compound & symmetry & system & method & remark & result \\
\hline
amorphous GaZnO_x (Ga/Zn = 1/5) & - & O atom (bonded to 1 Ga and 3 Zn; 3.18 Å from the defect) at interstitial H (charge -1; as a hydroxyl; nearest metals Zn at 2.3 Å, Zn at 2.4 Å, Ga at 2.5 Å, Zn at 2.5 Å and Zn at 2.6 Å) & LAK on r2SCAN geometries & such values missed their lab check; a learned potential made the glass; it may ionize in a larger cell; metals trap two of the electrons, and in HSE06 such forms are almost never as stable as charge +1; includes a lasting rearrangement of the glass & C_Q(¹⁷O) -3.32 MHz \\
bare Mo(110) & - & reaction GaMe3 → GaMe2* + Me* (GaMe3 = trimethylgallium) at a full inhibitor layer of butanethiol (bound by BuSH → C4H9S* + ½ H2; 5.9 per nm²), 1.54 nm² cell, gas at 10 Pa & transition-state theory on rev-vdW-DF2//r2SCAN+rVV10 & not checked against measurements; a higher saddle may lie on the way; from a constrained structure, not a true saddle; the inhibitors move aside, over an unknown barrier; the product can fall back, so it assumes a further step that takes 1 s; the top may be a constrained point on the way into the layer; with estimated vibrations & lg(r$_{net}$ / s⁻¹) per site, competing pathways excluded, T = 150 °C -30.7; lg(r$_{net}$ / s⁻¹) per site, competing pathways excluded, T = 250 °C -27.6; lg(r$_{net}$ / s⁻¹) per site, competing pathways excluded, T = 350 °C -25.5 \\
IGZO (InGaZnO$_4$) & No. 10 & interstitial F ($\mathrm{F_{i}}$), ordered-cation model, N↑ − N↓ equivalent to 2 μB at q = +1 and 1 μB at q = 0, q = 0 not in its lowest-energy configuration but a metastable one & DD-r2SCAN & the same atoms are lower as another defect; such values missed their lab check & effective harmonic phonon energy of the q = +1 potential energy curve in the +1/0 configuration coordinate diagram 23 meV; Franck–Condon relaxation energy in charge state 0 after a vertical transition from charge state +1 1.47 eV; S (q = 0, from the q = +1 geometry) 55; effective harmonic phonon energy of the q = 0 potential energy curve in the +1/0 configuration coordinate diagram 24 meV; full width at half maximum of the emission band at 0 K for electron capture at charge +1 0.47 eV \\
Si2N2O & Cmc21 & P on Si's site, in its lowest form at each charge & r2SCAN & not checked against measurements & relaxation volume ΔV$_{rel}$ of the +1 charge state, Fermi energy at the valence band edge -8.3 Å^3; relaxation volume (charge state +1, electron reservoir at the CBM) 2.3 Å^3; change in formation energy per unit tensile biaxial strain in the (001) plane for charge state +1 with the Fermi level at the valence band maximum 123 meV/%; dE_f/dε (uniaxial stress ∥ [100], tensile ε > 0, q = +1, E$_F$ = E$_{VBM}$) 59 meV/% \\
α-cristobalite SiO2(101) with 4.9 single silanols per nm² & - & N atom (in C2H8NSi; bonded to 2 C and Si; accepting an H bond from O) of the adsorbed product of the step O-SiH(NMe2)2* → O-SiH2(NMe2)* + MeN=CH2 (earlier: SiH(NMe2)3 binds at O-H and loses NMe2 as HNMe2), coverage 0.61 per nm² & r2SCAN ΔSCF on r2SCAN+rVV10 geometries & its lab check passed, but had no case like this; the product may have lower forms & E$_B$(N 1s) (adsorbate-free surface E$_{vac}$ = 0, calibrated to one experimental line) 404.81 eV \\
aluminum arsenide (AlAs) & - & Al-site Cr ($\mathrm{Cr_{Al}}$) & DD-RSH-CAM & this method missed its lab check & most positive thermodynamically stable charge state 1 e; lower end of the stable charge-state range -1 e \\
reaction Sc(CH3NC(CH3)NCH2)(Me-amd)* → Sc(Me-amd)* + CH3NC(CH3)NCH2* on Sc/Si-terminated ScSi(010) (axes c < a < b) & - & Me-amd: N,N'-dimethylacetamidinate & r2SCAN+rVV10//rev-vdW-DF2 & the same calculation in rev-vdW-DF2 missed its lab check; the program warned about an electronic state & energy barrier for the surface reaction from the adsorbed initial state 2.12 eV \\
amorphous In-Ga-Zn oxide (In:Ga:Zn = 2:1:1) & - & Ga atom (bonded to 4 O; 3.32 Å from the defect) at interstitial H (charge -1; as H on metal; nearest metals In at 1.9 Å, In at 2.0 Å, Ga at 3.2 Å, Ga at 3.3 Å and In at 3.3 Å) & HSE06 on r2SCAN geometries & such values missed their lab check; a learned potential made the glass; usually not the lowest form at this charge & ⁷¹Ga QCC (C_Q) -8.5 MHz \\
electron-impact ion-pair formation from gas-phase Ru(CO)$_3$ producing Ru(CO)$_2$⁻ and CO⁺ & - & - & ωB97M-V//ωB97X-D3(BJ) & not checked against measurements & thermochemical threshold at 0 K 14.57 eV \\
B adatom on the Al-terminated RuAl(100) surface & - & B at 1.4 at./nm², strongest binding site & rev-vdW-DF2 & - & z(B) − z(top atoms of clean surface) 0.80 Å; B–Ru NN distance 2.18 Å; B–Al NN distance 2.19 Å; Bader effective charge of B -1.95 e \\
CH$_2$CHCHO adsorbate on Ni(111) & - & - & optB88-vdW//rev-vdW-DF2 & the same calculation in rev-vdW-DF2 missed its lab check & ΔE$_{ads}$ (negative for stable adsorption) -1.78 eV; formation energy w.r.t. CH$_4$(g) + H$_2$O(g) + H$_2$(g) 2.70 eV \\
Hhfac adsorbed on Al-terminated θ-CuAl2(001) & - & Hhfac: hexafluoroacetylacetone (enol) & rev-vdW-DF2 & - & shortest O-Al distance (adsorbate O, surface Al) 1.83 Å; shortest C-Al distance (adsorbate C, surface Al) 2.05 Å; longest intra-adsorbate O-C bond length 1.52 Å; r$_{max}$(C–C), adsorbate-internal bonds 1.54 Å; longest intra-adsorbate C-F bond length 1.38 Å \\
reaction AuCl(NH$_3$)(g) + e⁻ → Au(NH$_3$)⁻(g, weakly bound fragment complex) + Cl(g) & - & - & B2GP-PLYP-D3(BJ)//ωB97X-D3(BJ) & not checked against measurements & thermochemical threshold at 0 K 2.42 eV \\
Ru(0001), with a quarter layer of O in hcp hollows (2×2) & - & C atom (in C7H9; bonded to H and 2 C, and to Ru of the surface; C-C 1.43 to 1.45 Å, C-surface Ru 2.23 Å; one of 3 alike) of the adsorbed product of the step Ru(EtCp)2 → Ru(EtCp)* + EtCp*, coverage 0.99 per nm² & RPBE ΔSCF on r2SCAN+rVV10 geometries & its lab check passed, but had no case like this; the product may have lower forms & binding energy of the C 1s photoemission line (zero at the Fermi level, calibrated using one measured line) 284.11 eV \\
titanium trialuminide (Al$_3$Ti) & No. 139 & (211) face, outer planes as cut: Al/Al/Ti/Al at depths of 0.0/0.4/0.8/1.3 Å, axes: 3.8 × 3.8 × 8.6 Å & r2SCAN+rVV10//rev-vdW-DF2 & not checked against measurements; the surface reconstructs far from this termination & surface energy per unit area (at mid-range chemical potentials) 2.20 J m-2 \\
tantalum metal (Ta) & No. 229 & tensile axis ∥ [110], all other σ$_{ij}$ = 0 & RPBE & past the first instability in r2SCAN & true tensile stress at 40% strain 31.1 GPa \\
aqueous half-reaction [MoF4(H2O)2] + e⁻ ⇌ [MoF4(H2O)2]⁻ & - & - & r2SCAN-D4/SMD//B3LYP-D4 with no outer waters and a literature proton hydration energy & the same calculation in ωB97M-V/SMD missed its lab check; the method's mean absolute error on like measurements is 0.26 V; a structure keeps a stray imaginary mode & standard-state reduction potential referenced to SHE -0.64 V \\
gaseous TiCl3(acac) & - & name: (acetylacetonato)trichlorotitanium & ωB97M-V//ωB97X-D3(BJ) & - & positive-ion energy change on relaxing from the neutral's geometry -0.56 eV; anion relaxation energy (E$_{relaxed}$ − E$_{neutral}$ geometry) -0.53 eV \\
the (10-14)[1-210] symmetric tilt grain boundary in hcp Hf & - & - & r2SCAN & may depend on the cell's size & r$_{void}$,max (void center to nearest nucleus) 2.47 Å \\
[Pd(OH)$_3$(H$_2$O)$_3$]+ in water & - & octahedrally coordinated, singlet spin state & ωB97M-V/SMD//B3LYP-D4 with 12 explicit outer waters & - & average net IAO charge on all outer waters combined 0.35 e \\
F$_2$ on fluorinated β-Ga$_2$O$_3$(010) (2.9 terminal F and 8.7 bridging F per nm²) & - & molecular adsorbate, areal density 0.73 nm⁻² & ωB97M-V//r2SCAN+rVV10 & not checked against measurements; the surface is metastable, as it has a lower form; at best metastable, as a reacted form is lower in r2SCAN+rVV10 & binding energy to the surface (negative if bound) -0.15 eV \\
dissociative electron attachment to gas-phase MnO$_2$F yielding O⁻ and MnOF & - & - & ωB97M-V//ωB97X-D3(BJ) & not checked against measurements; unsure, as CCSD(T) disagrees; a ground state's spin is unsure; spin-contaminated & thermochemical threshold at 0 K 1.72 eV \\
silicon (Si) & No. 227 & silicon recoil atom, T = 0 K, 144 atoms, CN = 4 (Si), initial velocity along [-0.33 -0.95 -1], 49° off the PKA→bonded neighbor vector, impact parameter b = 0.9 Å to Si 3.7 Å ahead & r2SCAN molecular dynamics & not checked against measurements; may be too low, as the damage wasn't relaxed; from the kinematics of one head-on collision with a free atom & threshold Xe ion energy for any lasting displacement damage 19.6 eV; knock-on threshold E$_{th}$ (incident electron energy, any stable defect) 129 keV \\
bare C54-TiSi$_2$(001) slab & - & MoCl5 adsorbed on a full inhibitor layer of butylphosphonic acid (bound by BuPO3H2 → PC4H10O3* + H*; 3.8 per nm²), less one molecule per cell,, slab cell with a surface area of 1.57 nm² & rev-vdW-DF2//r2SCAN+rVV10 & not checked against measurements; includes a rearrangement of the surface; the adsorbed precursor is ionized, so this holds only at about one per cell; the slab has a lower form & non-dissociative adsorption energy (negative if bound) -1.83 eV \\